Relaxed structures from a DFT study of O on N's site next to O on N's site in BN (P63/mmc); at the measured lattice

They can include metastable forms, forms that only their symmetry keeps from distorting, and reference structures, such as a clean host or a free molecule. Many lattices were held, and may come from another functional. Learned potentials proposed many of the starting structures, and made any amorphous part.

A supercell with the defect (84 B, 82 N and 2 O atoms, charge -1, net moment 1 μB), relaxed in HSE06:
168
Lattice="-8.764 6.5056 -6.661 -8.764 6.5056 6.661 8.764 6.5056 -6.661" pbc="T T T"
B -1.319 12.148 -11.91
N -1.222 13.64 -11.799
N -6.251 16.629 -8.365
B -6.251 9.397 -8.309
B -3.746 9.4 -8.294
B -1.239 9.402 -8.315
B 1.26 9.403 -8.321
B 3.764 9.402 -8.322
N -4.999 10.122 -8.296
N -2.495 10.122 -8.305
N 0.01 10.122 -8.31
N 2.514 10.123 -8.304
B -4.998 11.568 -8.304
B -2.492 11.57 -8.32
B 0.012 11.569 -8.34
N -6.251 12.291 -8.312
N -3.747 12.292 -8.309
N -1.242 12.292 -8.322
B -6.252 13.738 -8.329
B -3.747 13.737 -8.321
B -1.242 13.734 -8.33
N -4.999 14.46 -8.327
N -2.494 14.459 -8.328
B -5.002 15.907 -8.332
O -9.378 17.785 -6.099
B -8.308 17.452 -5.244
B -8.732 7.883 -5.061
N -7.491 16.113 -5.093
N 1.261 5.048 -4.992
N -1.216 5.063 -5.005
B -2.452 5.802 -4.973
B 0.024 5.784 -5.005
B 2.508 5.767 -4.957
N 0.019 7.229 -5.009
N 2.518 7.212 -4.98
N 5.026 7.191 -4.968
N -2.475 7.251 -4.983
B 1.27 7.943 -5.005
B 3.779 7.921 -4.985
B 6.303 7.888 -5.034
B -3.73 7.985 -4.963
B -1.23 7.964 -5.009
N -8.748 9.367 -5.042
N -6.256 9.416 -4.986
N -3.75 9.432 -5.004
N -1.242 9.407 -5.027
N 1.263 9.385 -5.022
N 3.772 9.366 -5.008
B -9.992 10.099 -5.029
B -7.514 10.133 -5.016
B -2.496 10.138 -5.025
B 0.011 10.117 -5.028
B 2.518 10.094 -5.016
B -5.014 10.154 -5.001
N -10.005 11.565 -5.01
N -7.525 11.605 -5.022
N -5.027 11.611 -5.018
N -2.506 11.58 -5.038
N 0.002 11.559 -5.04
B -8.77 12.347 -5.013
B -3.762 12.309 -5.03
B -1.249 12.289 -5.037
B -6.286 12.361 -5.02
N -1.25 13.732 -5.036
N -8.792 13.821 -4.994
N -6.298 13.826 -5.023
N -3.756 13.75 -5.024
B -5.008 14.489 -4.998
B -2.498 14.462 -5.019
B -7.556 14.643 -5.048
N 3.739 5.032 -4.895
N -3.674 5.077 -4.914
B 4.999 5.741 -4.867
N -7.469 7.193 -4.943
N -4.961 7.265 -4.892
B -6.242 7.953 -4.932
B -10.084 14.46 -4.871
N -4.951 15.921 -4.919
B -6.174 16.678 -4.875
N 6.213 4.995 -4.798
B -7.378 5.715 -4.847
B -4.903 5.818 -4.806
N -6.086 5.091 -4.66
O -10.19 15.811 -4.672
N -1.25 12.299 -1.871
B -1.236 9.405 -1.76
N -2.493 10.125 -1.758
N 0.013 10.117 -1.834
B -2.491 11.572 -1.792
B 0 11.567 -1.764
B -1.245 13.734 -1.779
B -2.496 2.894 -1.687
B 0.009 2.891 -1.685
N -3.746 3.619 -1.655
N -1.242 3.617 -1.678
N 1.261 3.616 -1.661
B -1.242 5.063 -1.66
B 1.262 5.062 -1.657
N 0.01 5.786 -1.665
B -7.501 7.229 -1.654
B -2.491 7.235 -1.661
B 0.011 7.234 -1.685
N -8.754 7.954 -1.664
N -3.743 7.957 -1.652
N -1.241 7.956 -1.695
N 1.262 7.954 -1.701
B -11.259 9.399 -1.663
B -8.754 9.398 -1.668
B -6.248 9.4 -1.664
B -3.741 9.404 -1.695
B 1.258 9.403 -1.74
N -12.511 10.122 -1.657
N -10.006 10.122 -1.664
N -7.501 10.122 -1.667
N -4.997 10.124 -1.68
B -15.022 11.569 -1.687
B -10.007 11.568 -1.657
B -7.502 11.568 -1.67
B -4.997 11.57 -1.696
N -8.754 12.29 -1.662
N -6.25 12.292 -1.677
N -3.747 12.293 -1.734
B -8.754 13.738 -1.66
B -6.251 13.739 -1.676
B -3.747 13.738 -1.719
N -15.016 14.458 -1.658
N -7.503 14.46 -1.662
N -4.999 14.461 -1.68
N -2.497 14.462 -1.734
B -6.25 5.065 -1.644
B -3.746 5.065 -1.637
N -7.5 5.787 -1.635
N -4.995 5.788 -1.616
N -2.492 5.787 -1.644
B -4.995 7.233 -1.636
N -6.248 7.955 -1.644
B -12.513 11.568 -1.646
N -13.765 12.29 -1.649
N -11.259 12.29 -1.643
B -13.765 13.735 -1.64
B -11.258 13.737 -1.637
N -12.511 14.458 -1.63
N -10.007 14.459 -1.647
N -2.475 2.849 1.642
N -6.259 5.032 1.647
B -7.511 5.763 1.637
N -7.519 7.208 1.644
B -8.764 7.941 1.638
N -8.756 9.387 1.645
B -3.734 3.57 1.653
N -3.753 5.019 1.661
B -5.009 5.744 1.663
B -2.509 5.75 1.671
N -5.03 7.188 1.686
N -2.54 7.191 1.719
B -6.273 7.924 1.671
B -3.792 7.909 1.733
N -11.237 9.4 1.666
N -6.278 9.37 1.686
B -12.473 10.137 1.727
B -9.994 10.121 1.655
B -7.513 10.107 1.666
B -5.039 10.094 1.743
N -3.813 9.35 1.78
B -2.571 10.057 1.873
N -7.507 5.785 4.93
N -8.756 7.954 4.934
B -7.506 7.226 4.961
